DFT results

Compound; System; Functional; Remark; E_f (q = +1) [eV]; E_f (q = 0) [eV]; E_f (q = -1) [eV]
missing N atom near the interface of an Al2SiO5 film on GaN(0001); 3.5 Å into the GaN from interface 2, the N face, (000-1), of GaN against Al2SiO5, at a site bonded to 4 Ga, Fermi level at the VBM of GaN, against N2 molecules; HISS; "one site in one model; not checked against measurements"; 0.37; 4.43; 8.02